Simulation summary

1. reactant complex for gas-phase abstraction from ScBr₃ by CH₃ to give ScBr₂ and CH₃Br, in the doublet electronic state: PBE0-D3(BJ)//ωB97X-D3(BJ) (remark: not checked against measurements) H(298 K) − ΣH(free reactants, 298 K) -55.9 kJ/mol
2. association complex formed by Co(CH₂CHCH₂)(CO)₃ and Al(C₂H₅)₃ in the gas phase before they exchange ligands to yield Co(C₂H₅)(CO)₃ and Al(CH₂CHCH₂)(C₂H₅)₂, calculated as a singlet: ωB97M-V//ωB97X-D3(BJ) (remark: not checked against measurements) H(298 K) − ΣH(free reactants, 298 K) -31.9 kJ/mol